[r2SCAN+rVV10 with HSE06 band edges] Mg3TeSe2 in Cc, N on Te's site (remark: further charges may be stable): (0/-) level relative to the valence band maximum = 0.75 eV, (0/-) level's depth below the conduction band minimum = 2.50 eV
[r2SCAN with HSE06 band edges] delafossite silver indium oxide, Oᵢ center, in equilibrium with the host's decomposition products (remark: further charges may be stable): energy of defect formation with the Fermi level at the gap centre = 1.82 eV
[r²SCAN] YAl₂Si₂(101̄0) in No. 164, terminated by half a layer of Y, with AlSi beneath: direction-averaged surface stress (tensile positive) = 0.9 N/m
[HSE06] YCuZnAs₂(101̄2) in No. 156, As-terminated, with YCu beneath, from the bulk band edges: CBM depth below vacuum = 3.62 eV
[DD-RSH-CAM] Ba3Zr2O7 in I4/mmm, K on Ba's site, site 4e at 0 0 0.19: (+/0) level relative to the valence band maximum = 1.52 eV, (+/0) level's depth below the conduction band minimum = 4.41 eV, (0/-) level relative to the valence band maximum = 1.68 eV, (0/-) level's depth below the conduction band minimum = 4.25 eV
[HSE06] baddeleyite-type hafnia, (Y_Hf + S_O) complex (remark: a level of S_O–Y_Hf may be missing): binding energy of the complex (S_O•••• + Y_Hf′ ⇌ (S_O–Y_Hf)•••, positive means attraction) = 1.20 eV, binding energy of the complex (S_O•• + Y_Hf′ ⇌ (S_O–Y_Hf)•, positive means attraction) = 0.76 eV, binding energy of the complex (S_O× + Y_Hf′ ⇌ (S_O–Y_Hf)′, positive means attraction) = 0.23 eV
[r²SCAN] SrBiO₂Br(010) in No. 63, Br-terminated, with Sr beneath: vertical relaxation of surface bromine (negative towards the centre of the slab) = -0.28 Å
[r²SCAN] Mg₃Au(101̄1) in No. 165, terminated by half a layer of MgAu, with Mg beneath: vertical relaxation of surface magnesium (negative towards the centre of the slab) = -0.21 Å, vertical relaxation of surface gold (negative towards the centre of the slab) = -0.33 Å
[r2SCAN with HSE06 band edges] yttrium carbonate in No. 199, Yᵢ center (remark: further charges may be stable): (-/3-) level relative to the valence band maximum = 6.61 eV, (-/3-) level's depth below the conduction band minimum = 1.12 eV
[r2SCAN with HSE06 band edges] M'-type yttrium tantalate, Cl_O center, at (0.25, 0.08, 0.6), Wyckoff 4g, synthesis conditions most conducive to this defect: formation energy in the +1 charge state with the Fermi level at the valence band maximum = -1.84 eV, formation energy in the 0 charge state with the Fermi level at the valence band maximum = 2.93 eV, formation energy in the -1 charge state with the Fermi level at the valence band maximum = 7.85 eV
[HSE06] ordered CuIn₀.₅Al₀.₅Te₂(103) in No. 121, terminated by half a layer of Cu, with Te beneath, from the bulk band edges: CBM depth below vacuum = 3.98 eV
[r²SCAN] lacunar spinel AlMo₄S₈(100) in No. 216, terminated by 4 S, with 2 Mo beneath, from the bulk band edges: ionization potential = 5.32 eV
[r2SCAN+rVV10 with HSE06 band edges] Cu2InGaTe2Se2 in C2, Co on Cu's site, site 2b at 0 0.27 0.5, in the growth that favours it most (remark: further charges may be stable): formation energy in the +1 charge state with the Fermi level at the valence band maximum = -0.07 eV, formation energy in the 0 charge state with the Fermi level at the valence band maximum = 0.37 eV, formation energy in the -1 charge state with the Fermi level at the valence band maximum = 2.20 eV
[r²SCAN] defect-spinel aluminium sulfide: first-neighbor distance r(Al–S) = 2.27 Å
[HSE06] monoclinic zirconium dioxide in No. 14, (N_O + Mg_Zr) complex: metastable (4+/3+) level relative to the valence band maximum = 0.37 eV, metastable (4+/3+) level's depth below the conduction band minimum = 4.84 eV, metastable (0/-) level relative to the valence band maximum = 2.60 eV, metastable (0/-) level's depth below the conduction band minimum = 2.61 eV, metastable (-/2-) level relative to the valence band maximum = 2.61 eV, metastable (-/2-) level's depth below the conduction band minimum = 2.59 eV
[r2SCAN+rVV10 with HSE06 band edges] ordered Mg₀.₅Cd₀.₅Se in No. 156, N_Se center, 1b site (1/3, 2/3, 0.11): (3+/2+) level relative to the valence band maximum = 0.05 eV, (3+/2+) level's depth below the conduction band minimum = 2.31 eV, (0/-) level relative to the valence band maximum = 0.37 eV, (0/-) level's depth below the conduction band minimum = 1.99 eV
[r²SCAN] TbMnSi(001) in No. 129, Tb-terminated, with Si beneath: direction-averaged surface stress (tensile positive) = 1.3 N/m
[r²SCAN] HfSiO4, Au migration by the interstitial mechanism, zircon-type, charge +1 (remark: this method missed its lab check): Em along [0 0 1] = 0.19 eV
[r2SCAN+rVV10 with HSE06 band edges] C₁₆H₁₆O₅S in No. 2, V_H center, Wyckoff 2i, x = 0.14, y = 0.72, z = 0.47, at equilibrium with the decomposition phases (remark: From another starting structure this defect rearranged the whole cell, so a lower form exists, its energies are upper limits, and its levels may be wrong): energy of defect formation with the Fermi level at the gap centre = 1.48 eV
[r2SCAN with HSE06 band edges] Ca₃SiO in No. 62: p-type doping limit above the VBM = -0.81 eV, n-type doping limit (E_CBM − EF) = -0.47 eV
[r2SCAN+rVV10] cesium copper tribromide(110) in No. 20, Cs-terminated, with Br beneath: direction-averaged surface stress (tensile positive) = 0.1 N/m
[HSE06] magnesium hydroxyfluoride(100) in No. 62, O-terminated, with H beneath, from the bulk band edges: CBM depth below vacuum = 0.57 eV
[r²SCAN] Sc₂RhB₆(010) in No. 55, Sc-terminated, with RhB beneath and, on the other side, Sc-terminated, with B beneath: surface energy averaged over both terminations = 3.13 J m⁻², directionally averaged mean tensile surface stress f = 2.0 N/m
[r2SCAN+rVV10] Ba₂HoInSe₅(100) in No. 36, terminated by half a layer of Ba₂HoInSe₅, with Ba₂HoInSe₅ beneath (remark: 4f levels left out): height of occupied surface states above the valence-band maximum (VBM) = 0.26 eV, direction-averaged surface stress (tensile positive) = 0.3 N/m
[r2SCAN+rVV10 with HSE06 band edges] tungstenite (tungsten disulfide) in No. 194, Si_S center, under the most favorable growth conditions for the defect: formation energy in the +1 charge state with the Fermi level at the valence band maximum = 3.56 eV, formation energy in the 0 charge state with the Fermi level at the valence band maximum = 3.15 eV, formation energy in the -1 charge state with the Fermi level at the valence band maximum = 3.27 eV, formation energy in the -2 charge state with the Fermi level at the valence band maximum = 4.50 eV
[r²SCAN] SrPt₂ZnAl in No. 119, neutral V_Zn center, under zinc-rich conditions: formation energy E_f = 1.61 eV
[HSE06] calcium metagermanate wollastonite, N_O center, 2i position, fractional coordinates 0.26, 0.32, 0.27: zero-phonon line energy E_ZPL for capture of a hole by the defect with charge -1 = 2.81 eV, reorganization energy for hole capture by the q = -1 defect = 1.29 eV, mean phonon energy ħω for hole capture at q = -1 = 62 meV, lower bound to the Huang-Rhys S factor for hole capture at a centre in charge state -1 = 20.9, classical hole capture barrier from the configuration coordinate diagram (initial charge -1) = 0.44 eV, luminescence band maximum for radiative capture of a hole by the defect with charge -1 = 1.51 eV
[r2SCAN+rVV10 with HSE06 band edges] niobium tetraiodide in No. 36, V_Nb center (remark: further charges may be stable): (+/-) level relative to the valence band maximum = 0.32 eV, (+/-) level's depth below the conduction band minimum = 0.69 eV
[r²SCAN] MnPd₇(110) in No. 65, terminated by half a layer of Pd, with Pd, Pd, Pd and Mn beneath: vertical relaxation of surface palladium (negative towards the centre of the slab) = -0.20 Å
[HSE06] alpha-gallium nitride, (Hᵢ + Mg_Ga) complex: binding energy of the complex (Fermi level at the valence band maximum, positive means attraction) = 0.89 eV, binding energy of the complex (Fermi level in the middle of the gap, positive means attraction) = 1.02 eV, binding energy of the complex (Fermi level at the conduction band minimum, positive means attraction) = 0.29 eV, binding energy of the complex (neutral pair from neutral constituents, positive means attraction) = 4.09 eV
[r²SCAN] Sr2Ir3O8 in C2/m, neutral O vacancy, site 4i at 0.4 0 0.54, O-rich: unrelaxed defect formation energy = 3.55 eV, net moment change = 0.0 Bohr magnetons
[r2SCAN with HSE06 band edges] melilite-type Ba₂MgGe₂O₇, Al_Mg center, under the most favorable growth conditions for the defect: energy of defect formation with the Fermi level at the gap centre = -0.99 eV